First-principles data

| formula | case | method | remark | result |
|---|---|---|---|---|
| silicon oxidation by aqueous H2O2 in the cluster approximation (Si-Si bond of SiH2(SiH3)-SiH3) | 1 extra explicit H2O, etchant concentration 1 mol/L, multi-step oxidative route | ωB97M-V/SMD//B3LYP-D4 | this method missed its lab check | relative electronic energy of the pre-reactive complex (separated reactants set to zero) -15.0 kJ/mol; relative electronic energy of TS1 (Si–O bond forming, separated reactants = 0) 83.7 kJ/mol; intermediate (bond intact) ΔE_el vs. infinitely separated reactants 82.6 kJ/mol; electronic energy of the second transition state relative to the separated reactants (Si-O forms, Si-Si breaks and O-O breaks) 85.4 kJ/mol; electronic energy of the product complex relative to the isolated reactants -514.7 kJ/mol |
| wurtzite Al0.67Sc0.33N(0001) capacitor with short-circuited Pt(111) electrodes | 8-cation-plane film, zigzag-chain ordered alloy, fcc Pt electrodes strained in-plane to match the film, sharp interfaces, single domain, Ti monolayer in place of the interfacial Pt plane of the top electrode, P directed away from the top interface | r2SCAN+rVV10 | the same calculation in HSE06 missed its lab check; an electrode reconstructed | Φ_n (P pointing away from the interface) 0.54 eV; Schottky barrier for electrons Φ_Bn (P toward the contact) 2.27 eV; E_F − E_V at the interface that the polarisation points away from 2.88 eV; φ_Bp at the interface where P points from the film into the electrode 1.14 eV |